According to DFT-r2SCAN, A15 IrCr₃ has an average self-force constant of Cr of 154 N/m and an average self-force constant of Ir of 204 N/m.

According to DFT-r2SCAN, NbBa₂Li₃N₄ in C2/c, monoclinic has an average self-force constant of Li of 69 N/m, an average self-force constant of Ba of 93 N/m, an average self-force constant of Nb of 594 N/m and an average self-force constant of N of 175 N/m.

At the DFT-r2SCAN level, Fe₂Ba₂OS₂F₂ in I4/mmm, tetragonal shows an average self-force constant of Ba of 107 N/m, an average self-force constant of Fe of 89 N/m, an average self-force constant of O of 119 N/m, an average self-force constant of S of 86 N/m and an average self-force constant of F of 69 N/m.

At the DFT-r2SCAN level, La(SeO4)F in C2/m shows an average self-force constant of La of 203 N/m, an average self-force constant of Se of 963 N/m, an average self-force constant of O of 261 N/m and an average self-force constant of F of 84 N/m.

According to r²SCAN+U, cubic quadruple perovskite Mn₇SrO₁₂ has an average self-force constant of Sr of 136 N/m, an average self-force constant of Mn of 295 N/m and an average self-force constant of O of 164 N/m.

According to DFT-r2SCAN, MgNb2O6 in Pbcn has an average self-force constant of Mg of 142 N/m, an average self-force constant of Nb of 531 N/m and an average self-force constant of O of 234 N/m.

At the DFT-r2SCAN level, zircon-type VGdO₄ shows an average self-force constant of Gd of 205 N/m, an average self-force constant of V of 813 N/m and an average self-force constant of O of 239 N/m.

According to DFT-r2SCAN, CrEuTeO₆ in P-31c, trigonal has an average self-force constant of Eu of 139 N/m, an average self-force constant of Cr of 379 N/m, an average self-force constant of Te of 677 N/m and an average self-force constant of O of 215 N/m.

At the DFT-r2SCAN level, InCu₂BSe₄ in I-4, tetragonal shows an average self-force constant of Cu of 59 N/m, an average self-force constant of In of 144 N/m, an average self-force constant of B of 168 N/m and an average self-force constant of Se of 160 N/m.

At the DFT-r2SCAN level, alpha-V₂Cu₃O₈ shows an average self-force constant of Cu of 203 N/m, an average self-force constant of V of 709 N/m and an average self-force constant of O of 244 N/m.

At the r²SCAN+rVV10 level, Ag2HgSiTe4 in I-42m shows an average self-force constant of Ag of 57 N/m, an average self-force constant of Hg of 52 N/m, an average self-force constant of Si of 167 N/m and an average self-force constant of Te of 115 N/m.

At the DFT-r2SCAN level, CeHf3O8 in P1 shows an average self-force constant of Ce of 309 N/m, an average self-force constant of Hf of 333 N/m and an average self-force constant of O of 202 N/m.

According to DFT-r2SCAN, Rb₃PO₄ in Pnma, orthorhombic has an average self-force constant of Rb of 45 N/m, an average self-force constant of P of 968 N/m and an average self-force constant of O of 285 N/m.

According to DFT-r2SCAN, BeB₂C₂ in Pmmn, orthorhombic has an average self-force constant of Be of 150 N/m, an average self-force constant of B of 474 N/m and an average self-force constant of C of 508 N/m.

According to DFT-r2SCAN, LiRhO2 in Fd-3m has an average self-force constant of Li of 30 N/m, an average self-force constant of Rh of 501 N/m and an average self-force constant of O of 200 N/m.

At the DFT-r2SCAN level, hexagonal perovskite Ru₂TmBa₃O₉ shows an average self-force constant of Ba of 81 N/m, an average self-force constant of Tm of 266 N/m, an average self-force constant of Ru of 559 N/m and an average self-force constant of O of 172 N/m.

At the DFT-r2SCAN level, LiYSeS in R3m shows an average self-force constant of Li of 15 N/m, an average self-force constant of Y of 137 N/m, an average self-force constant of Se of 97 N/m and an average self-force constant of S of 95 N/m.

At the r²SCAN+rVV10 level, minyulite (KAl₂(PO₄)₂F·4H₂O) shows an average self-force constant of K of 42 N/m, an average self-force constant of Al of 358 N/m, an average self-force constant of H of 251 N/m, an average self-force constant of P of 1065 N/m, an average self-force constant of O of 443 N/m and an average self-force constant of F of 166 N/m.

At the r²SCAN+rVV10 level, VIn₂Te₄ in P-3m1, trigonal shows an average self-force constant of In of 116 N/m, an average self-force constant of V of 109 N/m and an average self-force constant of Te of 101 N/m.

According to DFT-r2SCAN, ThRb₄O₄ in C2/m, monoclinic has an average self-force constant of Rb of 50 N/m, an average self-force constant of Th of 279 N/m and an average self-force constant of O of 89 N/m.

According to DFT-r2SCAN, ScLa₃S₆ in Pnnm, orthorhombic has an average self-force constant of La of 121 N/m, an average self-force constant of Sc of 122 N/m and an average self-force constant of S of 96 N/m.

According to r²SCAN+U, HfMnO₄ in P2/c, monoclinic has an average self-force constant of Mn of 459 N/m, an average self-force constant of Hf of 322 N/m and an average self-force constant of O of 242 N/m.

According to DFT-r2SCAN, Na4Ga3Ge3O12I in P-43n has an average self-force constant of Na of 55 N/m, an average self-force constant of Ga of 392 N/m, an average self-force constant of Ge of 610 N/m, an average self-force constant of O of 280 N/m and an average self-force constant of I of 33 N/m.

According to DFT-r2SCAN, ScH₆P₃O₁₂ in R3c, rhombohedral has an average self-force constant of Sc of 295 N/m, an average self-force constant of H of 253 N/m, an average self-force constant of P of 1078 N/m and an average self-force constant of O of 441 N/m.

According to DFT-r2SCAN, Co₁₆Hf₆Si₇ in Fm-3m, cubic has an average self-force constant of Hf of 178 N/m, an average self-force constant of Co of 208 N/m and an average self-force constant of Si of 200 N/m.

At the DFT-r2SCAN level, Al₂YbS₄ in Cccm, orthorhombic shows an average self-force constant of Yb of 52 N/m, an average self-force constant of Al of 210 N/m and an average self-force constant of S of 149 N/m.

According to DFT-r2SCAN, AlAsO₄ in Cmmm, orthorhombic has an average self-force constant of Al of 331 N/m, an average self-force constant of As of 588 N/m and an average self-force constant of O of 316 N/m.

At the r²SCAN+U level, Ga₂MnTeO₈ in Cmmm, orthorhombic shows an average self-force constant of Mn of 450 N/m, an average self-force constant of Ga of 269 N/m, an average self-force constant of Te of 715 N/m and an average self-force constant of O of 261 N/m.

At the DFT-r2SCAN level, monoclinic PrAl₃B₄O₁₂ shows an average self-force constant of Pr of 240 N/m, an average self-force constant of Al of 307 N/m, an average self-force constant of B of 637 N/m and an average self-force constant of O of 374 N/m.

At the r²SCAN+rVV10 level, Ag₂TeCl₆ in R-3, rhombohedral shows an average self-force constant of Ag of 36 N/m, an average self-force constant of Te of 191 N/m and an average self-force constant of Cl of 57 N/m.

According to r²SCAN+U, sidorenkite (Na₃MnCO₇P) has an average self-force constant of Na of 53 N/m, an average self-force constant of Mn of 151 N/m, an average self-force constant of C of 898 N/m, an average self-force constant of P of 1013 N/m and an average self-force constant of O of 348 N/m.

According to r²SCAN+rVV10, ZnSr₂AsP in Cmc2₁, orthorhombic has an average self-force constant of Sr of 86 N/m, an average self-force constant of Zn of 69 N/m, an average self-force constant of As of 96 N/m and an average self-force constant of P of 107 N/m.